First-principles data

formula	space group	system	method	remark	result
amorphous 5:1:6 indium-gallium-zinc oxide	-	H atom (neighbours Zn at 1.73 Å (which has 3 O), In at 1.81 Å (5 O); nearest O at 2.57 and 2.67 Å) at an O vacancy holding one H (charge -1; as H on metal; the missing O was bonded to 2 In and 2 Zn; nearest metals Zn at 2.0 Å, In at 2.0 Å, Zn at 2.2 Å, In at 2.4 Å and Zn at 3.1 Å)	HSE06 on r2SCAN geometries	such values missed their lab check, which had only other elements; a learned potential made the glass; it may ionize in a larger cell; metals trap two of the electrons, and in HSE06 such forms are almost never as stable as charge +1	²H quadrupolar coupling constant (C_Q) 0.067 MHz; EFG tensor asymmetry 0.32
beta-trisilicon tetranitride	P63/m, hexagonal	Si_N-Si_N associate, charge -1, spin 1/2, on the N site with 3 Si at a mean 1.73 Å and the N site with 3 Si at a mean 1.73 Å, about C1 symmetry, nucleus: Si with 3 N at 1.75 to 1.81 Å and 1 Si at 2.17 Å, with the most spin	DD-PBE0 on HSE06 geometries	this charge is never the stable one	atomic spin population (Voronoi partitioning) 0.246 electrons
amorphous 1:1:4 indium-gallium-zinc oxide	-	Zn atom (neighbours O at 1.94, 2.00, 2.09 and 2.20 Å; H at 1.81 Å; nearest metal Zn at 2.82 Å; 1.81 Å from the defect) at interstitial H (charge -1; as H on metal; nearest metals Zn at 1.8 Å, Ga at 1.8 Å, Zn at 2.2 Å, Zn at 2.5 Å and Zn at 2.7 Å)	r2SCAN meta-GGA	not checked against measurements; a learned potential made the glass; usually not the lowest form at this charge; without the cell's charged background, about 0.2 eV higher per unit of positive charge; with the core hole its sign may differ	initial-state contribution to the Zn 1s binding energy shift from the average over Zn atoms in the defect-free film 0.36 eV; initial-state Zn 1s core-level binding energy shift relative to the same atom in the defect-free structure -0.04 eV
adsorbate-free Mo(110)	-	band of the C-H stretch of CH3 bonded to three Mo (one mode per cell) at the reacting site after the step GaMe3 → GaMe2* + Me*, 1.1 nm² supercell	DFT (PBEsol)	not checked against measurements; the product may have lower forms	I_IR per cell (E ⊥ surface) 0.0 km/mol
HfCp(NMe2)3 adsorbed on amorphous HfO2 with 6.7 F per nm²	-	not dissociated, surface concentration 0.84E14 cm-2	ωB97M-V//r2SCAN+rVV10	not checked against measurements; one small patch, and a learned potential made the glass; the surface is metastable, as it has a lower form	E_ads (negative for stable adsorption) -2.56 eV
surface reaction SiH3CH3(a) → CH3(a) + SiH3(a) on Si-terminated TaSi2(10-12) with I preadsorbed at 6.5 atoms nm⁻²	-	1.53 nm² surface supercell	RPBE//rev-vdW-DF2	the surface itself rearranges; an adsorbed state may be short-lived; the barrier may be far too high, as the path may not begin at the reactant's lowest pose; the search may have missed a lower arrangement of the layer; only an estimate, as no saddle converged; the reactant is unbound in this method, so this means little	activation energy from the adsorbed reactant 2.95 eV
polar orthorhombic (Pca21) ZrO2 with Sc on 12.5% of the cation sites and W on 6.25% of the cation sites	-	stress-free, one quasi-random Zr26Sc4W2O64 cell, single domain, axis 1 the long one and 3 along the polarization as counted from fluorite	r2SCAN+rVV10	not checked against measurements	33 component of the piezoelectric strain tensor d -2.9 pm/V; 31 component of the piezoelectric strain tensor d -5.4 pm/V; 32 component of the piezoelectric strain tensor d -3.3 pm/V; 15 component of the piezoelectric strain tensor d -5.3 pm/V; 24 component of the piezoelectric strain tensor d 7.7 pm/V; clamped-film piezoelectric coefficient d33,f along c -5.29 pm/V
the aqueous cleavage of the Si-O bond of SiF3-OSi(OH)3 (a cluster model of SiO2) by H3PO4	-	1 further explicit water, etchant at 1 mol/L, associative path	LC-ωPBE-D3(BJ)/SMD//B3LYP-D4	this method missed its lab check; the change with temperature is unreliable	log10(k_Eyring/s⁻¹) per bond at 80 °C with 1 mol/L etchant 4.6; log10(k_Eyring/s⁻¹) per bond at 160 °C with 1 mol/L etchant 4.2
wurtzite GaN with Mg on 12.5% of the cation sites and Ge on 12.5% of the cation sites	-	stress-free, one quasi-random Ga36Mg6Ge6N48 cell, uniform polarization reversal through the layered hexagonal structure	r2SCAN+rVV10	-	mean anion displacement relative to the cations 1.268 angstrom; path-averaged effective charge of an anion -2.99 e
hydroxylated monoclinic ZrO2 (001) with a bridging OH density of 7.5 nm⁻²	-	reaction O-Zr(C5H5)(NMe2)2* + H2O → O-Zr(C5H5)(NMe2)(OH)* + HNMe2 (co-reactant's ligand exchange; following O-H* + ZrCp(NMe2)3 → O-Zr(C5H5)(NMe2)2* + HNMe2; the grafted Zr is bonded to two O and one OH of the surface), 1.07 nm² surface cell	transition-state theory on RPBE//r2SCAN+rVV10	r2SCAN+rVV10 missed its lab check on barriers; a higher saddle may lie on the way; the barrier may be largely the molecule's release from another site	log10 reaction rate (s⁻¹ per free site, from the gas, 1 Torr, 100 °C) -8.6; log10 reaction rate (s⁻¹ per free site, from the gas, 1 Torr, 200 °C) -6.4; log10 reaction rate (s⁻¹ per free site, from the gas, 1 Torr, 300 °C) -5.0; log10 reaction rate (s⁻¹ per free site, from the gas, 1 Torr, 400 °C) -3.9
theta-Al2O3	C2/m	Mg on Al's site, charge 0, spin 1/2, on the Al site with 6 O at a mean 1.93 Å, about C1 symmetry, nucleus: Mg with 6 O at 1.96 to 2.12 Å, part of the defect, 2.12 Å from the atom with the most spin	HSE06 hybrid DFT	HSE06, which gave the structure, may spread the hole too far; the isotropic part lacks core polarization	²⁵Mg A-tensor eigenvalue closest to zero 1.32 MHz; ²⁵Mg A-tensor eigenvalue ranked second by absolute value 2.08 MHz; principal value of A(²⁵Mg) with the greatest magnitude 2.09 MHz
regular Si atom (as a self-trapping site) near the interface of HfO2/SiO2 on Si(001)	-	2.4 Å into the amorphous SiO2 from interface 1, the upper (001) face of Si against SiO2, at a site bonded to 4 O, Fermi level at the VBM of Si	HSE06 hybrid DFT	one site in one model; not checked against measurements	formation energy for charge 0 with the neutral as-built site as zero 0.00 eV
dissociation step *SiH3SiH2SiH2 → *SiH2SiH2 + *SiH3 on the (110) facet of CoSi2 terminated by both Co and Si	-	-	harmonic transition-state theory on rev-vdW-DF2	this method missed its lab check on barriers; the barrier may be far too high, as the path may not begin at the reactant's lowest pose; no saddle, as the path falls straight to the products	log10(k_rev/s⁻¹) at 300 °C, per site at unit coverages 1.4
TS1 for cleavage of the Si–N bond of Si(NH2)2(OH)–NHSiH3 (silicon nitride cluster model) by aqueous HF	-	1 further explicit water, etchant at 1 mol/L, associative path; at this point: Si-F forms	B3LYP-D4/C-PCM	-	silicon–nitrogen separation along the bond to the leaving group 1.699 angstrom; magnitude of the imaginary frequency ν‡ 145 cm⁻¹; forming Si–F bond distance 2.282 angstrom; forming bond–leaving group bond angle 77 deg
Si-H bond oxidation by Cl2 in water, with the Si(OSiH3)3-H cluster representing silicon's native oxide	-	3 additional explicit water molecules, 1 M etchant, single-step oxidation	PBE0-D3(BJ)/SMD//B3LYP-D4	this method missed its lab check; the change with temperature is unreliable	log10(k_Eyring/s⁻¹) per bond at 80 °C with 1 mol/L etchant 2.0
Ag	Fm-3m	dissolved Li	PBEsol on r2SCAN geometries	the same calculation in r2SCAN missed its lab check on differences between solutes	equilibrium activation energy for diffusion by the vacancy mechanism, relative to its most stable site 1.68 eV
α-quartz SiO2(0001) with 9.7 geminal OH groups per nm²	-	etch step (*O)SiF3 + HF(g) + H2O(g) → *OH + H2O(g) + SiF4(g) (HF breaking the last Si-O back bond, with H2O as the proton's relay; once the site has reacted with 1 HF), surface unit cell of 1.44 nm²	rev-vdW-DF2//r2SCAN+rVV10	r2SCAN+rVV10 missed its lab check on barriers; a higher saddle may lie on the way	ΔE_TS (relative to the separated reactants) -0.02 eV
amorphous In-Ga-Zn oxide (In:Ga:Zn = 2:3:1)	-	O atom (bonded to 1 In, 1 Ga and 1 Zn; 3.57 Å from the defect) at interstitial H (charge +1; as a hydroxyl; nearest metals Ga at 2.5 Å, In at 2.6 Å, In at 2.6 Å, In at 2.8 Å and Zn at 3.2 Å)	r2SCAN meta-GGA	such values missed their lab check; a learned potential made the glass; includes a lasting rearrangement of the glass; the sign means little, as η is near 1	¹⁷O NMR quadrupolar coupling parameter C_Q -5.57 MHz; EFG tensor asymmetry 0.96
tetragonal (P42/nmc) ZrO2 with Ge on 3.12% of the cation sites and Sn on 3.12% of the cation sites	-	stress-free, one quasi-random Zr30GeSnO64 cell	r2SCAN meta-GGA	not checked against measurements	minimum pseudocubic lattice parameter 5.087 angstrom; intermediate pseudocubic lattice parameter 5.088 angstrom; longest pseudocubic lattice parameter 5.238 angstrom
a shorted capacitor of wurtzite Al0.67Sc0.33N (0001) between Pt(111) electrodes	-	8 cation planes thick, ordered alloy with zigzag chains of the rarer cation, fcc Pt strained to fit the film, single domain, with 1/3 O added for each outermost cation at its top interface, at the bottom electrode	RPBE on r2SCAN+rVV10 geometries	the same calculation in r2SCAN+rVV10 missed its lab check; an interface reacted; includes any change in the interface's bonding	electron barrier change ΔΦ_n upon polarization switching (away from the electrode minus toward it) -0.55 eV
cubic diamond (carbon)	-	Ag_C, charge +2, spin 1/2, about C3v symmetry, nucleus: Ag with 12 C at 1.89 to 2.56 Å, part of the defect, 1.89 Å from the atom with the most spin	HSE06 hybrid DFT	transition-metal guests' couplings missed their lab check; the orbital term is left out, and may be large	b(¹⁰⁷Ag) (A∥ = a + 2b) -37.3 MHz
elemental rhodium	Fm-3m, cubic	interstitial C paired with Ti substituting for Rh, separated by 2.19 Å, 4 host atoms adjacent to both, 5 Rh around C, 108-site supercell	r2SCAN meta-GGA	-	change in relaxation volume upon pair formation -0.3 Å3; maximum host-atom displacement 0.15 angstrom; Bader charge on Ti 1.54 e; d_min(Ti-Rh) 2.59 angstrom; offset Δr(Ti) from the lattice site 0.16 angstrom; Bader charge on C -0.69 e
fully OH-capped 4H-SiC(0001) surface, one OH per topmost Si	-	ordered monolayer of the silanetriol C6H8O3Si (O-H* + R-Si(OH)3 → O-Si(OH)2R* + H2O, R = phenyl)	BEEF-vdW on rev-vdW-DF2 geometries	this kind of calculation missed its lab check; on the hexagonally stacked one of this polytype's two terraces; the silanes aren't cross-linked	coverage Γ of lowest E per molecule (tested at 3.49, 4.07 and 4.88) 3.49 molecules/nm²
F-43m ZnTe containing 5.6×10²⁰ cm⁻³ of I_Te defects (3.12% of Te sites)	-	periodic impurities in the neutral charge state, lattice vectors from r2SCAN+rVV10 before doping	r2SCAN meta-GGA	the same calculation in HSE06 missed its lab check	spin-orbit correction to the optical effective mass m*_opt in a rigid-band model of the pristine host at equal electron density 1 %